Crystal & Symmetry & Theory & Result \\
\hline
FePd5 & P-62m & DFT-r2SCAN & maximum phonon wavenumber 230 cm^-1; DOS-weighted average phonon frequency ωav 145 cm^-1; Debye temp. (from avg. phonon frequency) 278 K; maximum phonon gap width Δω_max 0 cm^-1; vibrational energy at 0 K 26.9 meV/atom; gravimetric heat capacity at constant volume (298 K) 0.244 kJ/(kg K) \\
NH₄FeBr₃ & P1 & r2SCAN+U+rVV10 & maximum phonon wavenumber 3452 cm^-1; maximum ωLO(Γ) 3452 cm^-1; DOS-weighted average phonon frequency ωav 862 cm^-1; Debye temp. (from avg. phonon frequency) 1654 K; maximum phonon gap width Δω_max 1503 cm^-1; vibrational energy at 0 K 160.3 meV/atom \\
FeSi-type SnRh & - & DFT-r2SCAN & maximum phonon wavenumber 215 cm^-1; DOS-weighted average phonon frequency ωav 140 cm^-1; Debye temp. (from avg. phonon frequency) 269 K; maximum phonon gap width Δω_max 0 cm^-1; vibrational energy at 0 K 26.0 meV/atom; gravimetric heat capacity at constant volume (298 K) 0.216 kJ/(kg K) \\
SnCu₄P₁₀ & R3m & DFT-r2SCAN & maximum phonon wavenumber 504 cm^-1; DOS-weighted average phonon frequency ωav 267 cm^-1; Debye temp. (from avg. phonon frequency) 513 K; maximum phonon gap width Δω_max 31 cm^-1; vibrational energy at 0 K 49.7 meV/atom; gravimetric heat capacity at constant volume (298 K) 0.465 kJ/(kg K) \\